First-principles data

Formula; Symmetry; Case; Functional; Theoretical direct band gap [eV]
Fr2TlGaCl6; Fm-3m; on the lattice of Fr2TlInCl6; PBE0-1/3; 5.837